Simulation summary

## W (Im-3m), ordered alloy with Os on 1 of 16 W sites, W15Os (Pm-3m), neutral cell, [100] uniaxial tension with lateral and shear stresses relaxed
r²SCAN results
bond length d of the most stretched W–W pair at a tensile strain of 12.5%: 3.586 Å
bond length d of the most stretched W–W pair at a tensile strain of 15%: 3.650 Å